Crystal, Case, Method, Remark, Result
"hydroxylated m-HfO2 (-111) with 2.3/nm² terminal OH and 2.3/nm² bridging OH, subsequently modified by replacing OH with F (3.1/nm²)", "recoil ejection of HfF from the surface, centre-of-mass kick of 22.6 eV on HfF along the outward normal, anchored by 5 Hf-O and 1 Hf-F bonds, Hf 1.85 Å under the highest atom, 1.31 nm² cell, 0 K, one trajectory, fragment defined as the kicked atoms plus attached ligands, excluding any that came off", r2SCAN molecular dynamics, "may be off, as the trajectory didn't conserve energy well", kinetic energy of the departing fragment along the normal (at 113.8 fs) 2.13 eV; kinetic energy of the departing fragment along the normal (at 148.3 fs) 2.55 eV; kinetic energy of the departing fragment along the normal (at 179.8 fs) 2.43 eV; kinetic energy of the departing fragment along the normal (at 214.3 fs) 1.75 eV; kinetic energy of the departing fragment along the normal (at 256.3 fs) 1.53 eV
"initially bare Cu(111), then modified (added N: 4.6 per nm²)", "recoil ejection of CuN from the surface, kick along the outward normal to the group CuN as a whole with ligands that it shared with its neighbours, which has 8 Cu-Cu, 1 Cu-N and 3 N-Cu bonds to the surface and whose Cu lies 0.27 Å below the highest atom, 0.66 nm² cell at 0 K, one trajectory after a recoil of 8.228 eV, the departing fragment being the kicked atoms with any ligands that hung on them, less any that have broken away", r2SCAN molecular dynamics, -, kinetic energy of the departing fragment along the normal (at 148.95 fs) 1.00 eV; kinetic energy of the departing fragment along the normal (at 174.22 fs) 0.69 eV; kinetic energy of the departing fragment along the normal (at 177.02 fs) 0.68 eV
Cl/Al(111) at a coverage of 14.5 atoms/nm², "recoil ejection of Al2Cl6 from the surface, kick along the outward normal to the group Al2Cl6 as a whole, which has 1 Al-Cl bond to the surface and whose Al lies 1.21 Å below the highest atom, 0.83 nm² cell at 0 K, one trajectory after a recoil of 4.544 eV, the departing fragment being the kicked atoms with any ligands that hung on them, less any that have broken away", r2SCAN molecular dynamics, the fragment may still share charge with the slab where its flight was stopped, kinetic energy of the departing fragment along the normal (at 31.23 fs) 3.83 eV; kinetic energy of the departing fragment along the normal (at 62.4 fs) 2.90 eV; kinetic energy of the departing fragment along the normal (at 101.36 fs) 2.06 eV; kinetic energy of the departing fragment along the normal (at 140.32 fs) 2.25 eV; kinetic energy of the departing fragment along the normal (at 179.27 fs) 1.81 eV; kinetic energy of the departing fragment along the normal (at 222.13 fs) 1.87 eV